1. reaction Ru(acac)2(CO)* → Ru(acac)2* + CO* on Ru/Si-terminated CsCl-type RuSi(110), acac: acetylacetonate: RPBE//rev-vdW-DF2 intrinsic activation energy of the surface step, from the adsorbed reactant 1.22 eV
2. loss of one H atom from adsorbed CH3C(CH2)NC to the Ni(111) surface, leaving CH3C(CH)NC* and H*: RPBE//rev-vdW-DF2 intrinsic activation energy of the surface step, from the adsorbed reactant 0.38 eV
3. splitting of CH3CH2C(O)CCHCHC* into co-products CH3CH2CO* and CCHCHC* on the (0001) face of cobalt: RPBE//rev-vdW-DF2 intrinsic activation energy of the surface step, from the adsorbed reactant 0.47 eV
4. reaction Ru(C6H6)(chd)* → Ru(chd)* + C6H6* on Ru(0001) precovered with 5.0 O per nm², 1.59 nm² cell, chd: 1,3-cyclohexadiene: RPBE//rev-vdW-DF2 (remark: DFT didn't follow the whole path; the saddle is mainly another motion than the bond's breaking; the reactant is unbound in this method, so this means little) intrinsic activation energy of the surface step, from the adsorbed reactant 1.69 eV
5. COH* → CO* + H* on Al/Ni-terminated NiAl(110): r²SCAN+rVV10//rev-vdW-DF2 (remark: the same calculation in rev-vdW-DF2 missed its lab check) intrinsic activation energy of the surface step, from the adsorbed reactant 0.95 eV
6. reaction Al(CH3CH(CH2)CH3)2(Cp)* → Al(CH3CH(CH2)CH3)(Cp)* + CH3CH(CH2)CH3* on Al-terminated Al3Ti(110): rev-vdW-DF2 (remark: this method missed its lab check; the path may rise further; only an estimate, as no saddle converged) intrinsic activation energy of the surface step, from the adsorbed reactant 0.76 eV, transition-state energy relative to the gas-phase reactant -0.11 eV
7. loss of one Br atom from adsorbed SiBr3 to the Mo(321) surface, leaving SiBr2* and Br*: optB88-vdW//rev-vdW-DF2 (remark: the same calculation in rev-vdW-DF2 missed its lab check; a reactant or product has no intact minimum; further bonds break past the saddle) intrinsic activation energy of the surface step, from the adsorbed reactant 0.08 eV
8. the reaction SiHCl3* → SiCl3* + H* on Si-terminated NbSi2(10-12): RPBE//rev-vdW-DF2 (remark: the saddle is mainly another motion than the bond's breaking; the reactant is unbound in this method, so this means little) intrinsic activation energy of the surface step, from the adsorbed reactant 0.43 eV
9. copper–ligand bond scission Cu(CH3CH(CH2)CH3)* → Cu* + CH3CH(CH2)CH3* on Al-terminated θ-CuAl2(001): rev-vdW-DF2 (remark: this method missed its lab check) intrinsic activation energy of the surface step, from the adsorbed reactant 0.45 eV
10. the reaction CH2C(C)NC* → CH2CC* + CN* on Co/Si-terminated CoSi(100): optB88-vdW//rev-vdW-DF2 (remark: the same calculation in rev-vdW-DF2 missed its lab check) intrinsic activation energy of the surface step, from the adsorbed reactant 0.95 eV
11. surface reaction CH3C(CH2)NH2* → CH2C(CH2)NH2* + H* on the Ni-terminated δ-Ni2Si(100) surface (axes b < a < c): RPBE//rev-vdW-DF2 intrinsic activation energy of the surface step, from the adsorbed reactant 0.92 eV, transition-state energy relative to the gas-phase reactant 0.10 eV
12. splitting of adsorbed CH2NH2 into adsorbed CH2NH and one hydrogen adatom on the silicon-terminated (210) face of TiSi (axis lengths b < c < a): RPBE//rev-vdW-DF2 intrinsic activation energy of the surface step, from the adsorbed reactant 1.05 eV